DFT results

Formula	Space group	Theory	Result
Pb3SnTi2O9	P4mm	DFT-HSE06	theoretical lowest direct bandgap 3.500 eV
AlInO₃	C2/m	WC	electron band mass 0.29 m_e